Relaxed structures from a DFT study of (benzene)(1,3-cyclohexadiene)ruthenium adsorbed on W(110), with half a layer of O in threefold hollows (2×1)

They can include metastable forms and reference structures, such as a clean host or a free molecule. Learned potentials proposed many of the starting structures, and made any amorphous part.

A slab (C12H14O8RuW64), relaxed in r2SCAN+rVV10 with the first 32 atoms held:
99
Lattice="10.9511 0 0 -3.6504 10.3248 0 0 0 29" pbc="T T F"
W 0.913 1.291 5
W 3.65 1.291 5
W 6.388 1.291 5
W 9.126 1.291 5
W 0 3.872 5
W 2.738 3.872 5
W 5.476 3.872 5
W 8.213 3.872 5
W -0.913 6.453 5
W 1.825 6.453 5
W 4.563 6.453 5
W 7.301 6.453 5
W -1.825 9.034 5
W 0.913 9.034 5
W 3.65 9.034 5
W 6.388 9.034 5
W 0 0 7.235
W 2.738 0 7.235
W 5.476 0 7.235
W 8.213 0 7.235
W -0.913 2.581 7.235
W 1.825 2.581 7.235
W 4.563 2.581 7.235
W 7.301 2.581 7.235
W -1.825 5.162 7.235
W 0.913 5.162 7.235
W 3.65 5.162 7.235
W 6.388 5.162 7.235
W -2.738 7.744 7.235
W 0 7.744 7.235
W 2.738 7.744 7.235
W 5.476 7.744 7.235
W 0.896 9.047 9.449
W 0.897 1.305 9.504
W 3.629 1.303 9.456
W 6.369 1.283 9.469
W 9.109 1.3 9.473
W -0.015 3.889 9.519
W 2.719 3.884 9.452
W 5.466 3.871 9.489
W 8.204 3.883 9.498
W -0.912 6.471 9.492
W 1.812 6.468 9.454
W 4.555 6.461 9.489
W 7.295 6.458 9.468
W -1.837 9.047 9.498
W 3.644 9.037 9.494
W 6.373 9.049 9.461
W 5.368 0.069 11.639
W 4.47 2.681 11.645
W 3.564 5.245 11.648
W 10.849 0.111 11.671
W 7.287 2.484 11.695
W 1.841 2.563 11.707
W 0.939 5.148 11.707
W 6.385 5.141 11.717
W 0.023 7.737 11.69
W 5.507 7.705 11.712
W 2.649 7.827 11.657
W 8.132 7.831 11.658
W -0.902 10.307 11.712
W 4.581 10.277 11.716
W 9.928 2.669 11.762
W 9.049 5.249 11.779
O 6.778 0.822 12.856
O 1.344 0.914 12.869
O 5.936 3.432 12.92
O 0.494 3.505 12.883
O -0.388 6.144 12.877
O 4.998 6.076 12.869
O 4.075 8.627 12.855
O -1.399 8.659 12.854
Ru 8.088 3.972 13.618
H 4.412 4.457 14.505
H 4.091 2.014 14.733
H -0.481 3.134 14.979
H 8.619 1.497 15.089
C 3.583 4.075 15.086
H -1.027 5.58 15.073
C 3.409 2.7 15.227
C 9.471 3.451 15.244
C 8.412 2.534 15.332
C 9.16 4.845 15.288
H 7.496 6.203 15.36
H 6.297 2.421 15.515
C 7.793 5.164 15.466
H 2.843 6.027 15.591
C 2.708 4.957 15.713
C 2.37 2.205 16.007
H 2.231 1.135 16.108
C 7.143 2.807 16.093
H 5.903 4.576 16.315
C 6.956 4.304 16.391
C 1.676 4.463 16.503
C 1.515 3.089 16.657
H 7.148 2.226 17.024
H 0.999 5.146 17.002
H 0.711 2.707 17.276
H 7.256 4.52 17.424

A slab (C12H14O8RuW64), relaxed in r2SCAN+rVV10 with the first 32 atoms held:
99
Lattice="10.9511 0 0 -3.6504 10.3248 0 0 0 29" pbc="T T F"
W 0.913 1.291 5
W 3.65 1.291 5
W 6.388 1.291 5
W 9.126 1.291 5
W 0 3.872 5
W 2.738 3.872 5
W 5.476 3.872 5
W 8.213 3.872 5
W -0.913 6.453 5
W 1.825 6.453 5
W 4.563 6.453 5
W 7.301 6.453 5
W -1.825 9.034 5
W 0.913 9.034 5
W 3.65 9.034 5
W 6.388 9.034 5
W 0 0 7.235
W 2.738 0 7.235
W 5.476 0 7.235
W 8.213 0 7.235
W -0.913 2.581 7.235
W 1.825 2.581 7.235
W 4.563 2.581 7.235
W 7.301 2.581 7.235
W -1.825 5.162 7.235
W 0.913 5.162 7.235
W 3.65 5.162 7.235
W 6.388 5.162 7.235
W -2.738 7.744 7.235
W 0 7.744 7.235
W 2.738 7.744 7.235
W 5.476 7.744 7.235
W 9.103 1.296 9.445
W 7.285 6.469 9.449
W 6.374 9.057 9.447
W 0.907 1.296 9.488
W 3.636 1.297 9.465
W 6.368 1.303 9.509
W -0.014 3.882 9.487
W 2.726 3.886 9.475
W 5.446 3.88 9.509
W 8.189 3.883 9.453
W -0.915 6.456 9.497
W 1.826 6.454 9.487
W 4.572 6.464 9.506
W -1.832 9.043 9.491
W 0.897 9.046 9.457
W 3.642 9.042 9.501
W 9.918 2.65 11.628
W 8.118 7.842 11.634
W 5.382 0.093 11.676
W 10.851 0.076 11.657
W 1.799 2.53 11.672
W 7.324 2.562 11.71
W 4.46 2.702 11.721
W 0.926 5.143 11.743
W 6.428 5.174 11.714
W 9.032 5.242 11.663
W 0.019 7.719 11.708
W 5.491 7.728 11.7
W 2.643 7.853 11.655
W -0.886 10.299 11.713
W 4.577 10.307 11.709
W 3.519 5.163 11.82
O 1.337 0.886 12.851
O 6.814 0.91 12.868
O 0.382 3.397 12.852
O 5.984 3.472 12.93
O -0.497 6.077 12.873
O 5.1 6.115 12.935
O -1.393 8.642 12.853
O 4.106 8.671 12.855
C 2.414 5.204 13.803
C 3.335 4.046 13.942
H 1.353 4.927 13.906
H 2.822 3.081 13.978
H -2.21 6.786 14.336
H 9.124 4.244 14.363
Ru 6.366 5.064 14.451
H 2.013 7.245 14.474
C 2.691 6.401 14.593
C 4.346 4.125 15.005
C 8.398 4.725 15.014
C 8.183 6.129 14.99
H 4.691 3.18 15.41
C 3.704 6.462 15.48
C 4.515 5.296 15.748
H 6.784 7.587 15.71
H 7.531 2.905 15.759
C 7.123 6.56 15.836
C 7.508 3.99 15.865
H 3.882 7.369 16.047
H 4.951 5.219 16.731
C 7.263 4.503 17.272
C 7.124 6.035 17.264
H 6.367 4.028 17.683
H 6.221 6.356 17.788
H 7.958 6.502 17.8
H 8.087 4.188 17.922

A slab (C12H14O8RuW64), relaxed in rev-vdW-DF2 with the first 32 atoms held:
99
Lattice="10.9873 0 0 -3.6624 10.3589 0 0 0 29.0957" pbc="T T F"
W 0.916 1.295 5.017
W 3.662 1.295 5.017
W 6.409 1.295 5.017
W 9.156 1.295 5.017
W 0 3.885 5.017
W 2.747 3.885 5.017
W 5.494 3.885 5.017
W 8.24 3.885 5.017
W -0.916 6.474 5.017
W 1.831 6.474 5.017
W 4.578 6.474 5.017
W 7.325 6.474 5.017
W -1.831 9.064 5.017
W 0.916 9.064 5.017
W 3.662 9.064 5.017
W 6.409 9.064 5.017
W 0 0 7.259
W 2.747 0 7.259
W 5.494 0 7.259
W 8.24 0 7.259
W -0.916 2.59 7.259
W 1.831 2.59 7.259
W 4.578 2.59 7.259
W 7.325 2.59 7.259
W -1.831 5.179 7.259
W 0.916 5.179 7.259
W 3.662 5.179 7.259
W 6.409 5.179 7.259
W -2.747 7.77 7.259
W 0 7.77 7.259
W 2.747 7.77 7.259
W 5.494 7.77 7.259
W 0.909 1.3 9.517
W 3.647 1.3 9.492
W 6.388 1.307 9.539
W 9.132 1.302 9.474
W -0.014 3.895 9.517
W 2.735 3.901 9.504
W 5.464 3.893 9.536
W 8.215 3.896 9.481
W -0.917 6.476 9.525
W 1.833 6.476 9.517
W 4.586 6.483 9.537
W 7.308 6.492 9.477
W -1.838 9.072 9.521
W 0.9 9.076 9.486
W 3.653 9.072 9.53
W 6.394 9.088 9.477
W 5.395 0.097 11.715
W 10.882 0.083 11.695
W 1.8 2.541 11.704
W 7.341 2.575 11.743
W 4.47 2.711 11.749
W 9.946 2.663 11.667
W 6.441 5.192 11.745
W 9.056 5.267 11.693
W 0.016 7.747 11.741
W 5.505 7.757 11.734
W 2.65 7.884 11.691
W 8.142 7.873 11.673
W -0.894 10.334 11.746
W 4.587 10.346 11.742
W 0.924 5.161 11.776
W 3.528 5.181 11.864
O 1.345 0.892 12.896
O 6.84 0.918 12.915
O 0.382 3.415 12.896
O -0.5 6.097 12.914
O -1.396 8.671 12.9
O 4.125 8.704 12.901
O 5.995 3.491 12.975
O 5.12 6.135 12.983
C 2.419 5.235 13.869
H 2.822 3.103 14.039
C 3.331 4.077 14.023
H 1.347 4.965 13.966
H 9.131 4.189 14.398
H -2.189 6.753 14.42
Ru 6.376 5.066 14.506
H 2.029 7.298 14.514
C 2.709 6.446 14.638
C 4.354 4.154 15.075
C 8.413 4.676 15.064
C 8.226 6.089 15.067
H 4.676 3.201 15.502
C 3.732 6.512 15.525
H 7.497 2.851 15.772
C 4.539 5.341 15.807
H 6.849 7.565 15.828
C 7.505 3.94 15.905
C 7.176 6.523 15.931
H 3.917 7.431 16.083
H 4.959 5.27 16.807
C 7.27 4.428 17.326
C 7.177 5.968 17.351
H 6.352 3.968 17.727
H 6.285 6.307 17.899
H 8.037 6.402 17.891
H 8.089 4.07 17.976

A slab (C12H14O8RuW64), relaxed in vdW-DF2 with the first 32 atoms held:
99
Lattice="11.2424 0 0 -3.7475 10.5994 0 0 0 29.7714" pbc="T T F"
W 0.937 1.325 5.133
W 3.747 1.325 5.133
W 6.558 1.325 5.133
W 9.369 1.325 5.133
W 0 3.975 5.133
W 2.811 3.975 5.133
W 5.622 3.975 5.133
W 8.431 3.975 5.133
W -0.937 6.625 5.133
W 1.873 6.625 5.133
W 4.684 6.625 5.133
W 7.495 6.625 5.133
W -1.874 9.274 5.133
W 0.937 9.274 5.133
W 3.747 9.274 5.133
W 6.558 9.274 5.133
W 0 0 7.428
W 2.811 0 7.428
W 5.622 0 7.428
W 8.431 0 7.428
W -0.937 2.65 7.428
W 1.873 2.65 7.428
W 4.684 2.65 7.428
W 7.495 2.65 7.428
W -1.874 5.299 7.428
W 0.937 5.299 7.428
W 3.747 5.299 7.428
W 6.558 5.299 7.428
W -2.811 7.95 7.428
W 0 7.95 7.428
W 2.811 7.95 7.428
W 5.622 7.95 7.428
W 3.728 1.333 9.716
W 9.349 1.338 9.711
W 2.792 3.99 9.715
W 5.603 3.97 9.732
W 8.41 3.986 9.706
W 1.855 6.639 9.713
W 7.48 6.645 9.696
W 0.922 9.289 9.717
W 6.537 9.291 9.71
W 0.931 1.336 9.756
W 6.551 1.333 9.758
W -0.013 3.989 9.756
W -0.941 6.634 9.758
W 4.678 6.634 9.754
W -1.878 9.286 9.752
W 3.74 9.285 9.759
W 5.507 0.097 11.983
W 11.126 0.087 11.981
W 1.91 2.614 12.032
W 7.521 2.629 12.03
W 4.569 2.748 11.975
W 10.182 2.736 11.967
W 0.968 5.266 12.03
W 6.601 5.306 11.97
W 3.629 5.401 11.966
W 9.256 5.381 11.985
W 0.033 7.911 12.033
W 5.653 7.933 12.032
W 2.707 8.035 11.983
W 8.321 8.058 11.959
W -0.905 10.563 12.032
W 4.709 10.573 12.033
O 1.378 0.914 13.189
O 7.008 0.934 13.197
O 0.442 3.561 13.176
O -0.494 6.214 13.206
O -1.43 8.858 13.196
O 4.204 8.873 13.204
O 6.068 3.583 13.251
O 5.178 6.185 13.264
Ru 6.693 5.192 14.677
H -1.727 4.92 15.204
H 8.606 7.271 15.285
H 4.41 3.996 15.516
C 8.593 5.123 15.733
H 3.408 1.75 15.838
C 3.364 3.907 15.792
H 3.018 6.039 15.785
C 8.076 6.467 15.783
C 2.581 5.059 15.947
C 2.802 2.638 15.978
H 8.053 3.061 16.065
C 7.756 4.09 16.247
H 6.293 7.598 16.213
C 1.453 2.521 16.332
C 1.232 4.939 16.302
C 6.774 6.631 16.332
H 0.619 5.826 16.409
H 1.011 1.54 16.459
C 0.673 3.67 16.5
H -0.372 3.576 16.772
H 6.084 3.605 17.517
C 6.896 4.336 17.489
H 5.221 5.758 17.543
C 6.313 5.79 17.525
H 7.507 4.151 18.381
H 6.619 6.298 18.448
